Computed values

Within r2SCAN+rVV10, vacancy-ordered double perovskite cesium hexaiodotellurate is found to have a magnetic moment of 0.0 μB/atom.